DFT results

Calculations on a boron atom occupying a germanium lattice site in monoclinic In<sub>2</sub>Ge<sub>2</sub>O<sub>7</sub> (sublattice concentration 1/6) with LDA (remark: doubtful: it includes the strain energy of another functional's geometry) yield a substitution energy of 0.1 eV.

With PET-OMat-S (machine-learned potential), we obtain for a tin atom occupying a titanium lattice site in MnTiVSe<sub>4</sub> (P1) (sublattice concentration 1/4) a substitution energy of 2.7 eV.

With r2SCAN+rVV10, we obtain for an aluminum atom occupying a gallium lattice site in TaPd<sub>9</sub>Ga<sub>2</sub> (P4/mmm) (sublattice concentration 1/8) (remark: doubtful: it includes the strain energy of another functional's geometry) a substitution energy of -0.5 eV.

Calculations on Pt substituting for Li (next to 1 As, 3 Li and 2 Sb) in Cs2Li4AsSb (Pmm2) (1 in 16) with GGA-PBEsol yield a substitution energy of 0.9 eV.

With GGA-PBEsol, we obtain for a lithium atom occupying a zinc lattice site in MgZnSn (Cmc2<sub>1</sub>) (sublattice concentration 1/8) a substitution energy of -0.4 eV.

Calculations on a zinc atom occupying a tin lattice site in YRh<sub>2</sub>Sn (P4/mmm) (sublattice concentration 1/8) with GGA-PBEsol yield a substitution energy of 0.1 eV.

Calculations on a germanium atom occupying an antimony lattice site (site 3 of 3) in InGa<sub>4</sub>As<sub>2</sub>Sb<sub>3</sub> (R3m) (sublattice concentration 1/9) with r2SCAN+SOC (remark: doubtful: it includes the strain energy of another functional's geometry) yield a substitution energy of 0.7 eV.

With r2SCAN+D4, we obtain for a nitrogen atom occupying a phosphorus lattice site in Ga<sub>4</sub>PAsSb<sub>2</sub> (I-4) (sublattice concentration 1/4) a substitution energy of 1.2 eV.

Calculations on a sodium atom occupying a calcium lattice site (20-fold site) in CaNi<sub>2</sub>Ga (C2/m) (sublattice concentration 1/9) with SevenNet-l3i5 (machine-learned potential) yield a substitution energy of 1.0 eV.

Calculations on a silicon atom occupying a carbon lattice site in MgSc<sub>2</sub>CSb (P2/m) (sublattice concentration 1/6) with OFR2 (remark: doubtful: it includes the strain energy of another functional's geometry) yield a substitution energy of 2.3 eV.

Calculations on Na substituting for Ta in wolframite-type GaTaO4 (P2/c) (1 in 8) with AM05 (remark: doubtful: it includes the strain energy of another functional's geometry) yield a substitution energy of 12.9 eV.

Calculations on a platinum atom occupying a tantalum lattice site (site 1 of 2) in 4Hb-TaS<sub>2</sub> (sublattice concentration 1/12) with rVV10 yield a substitution energy of 2.8 eV.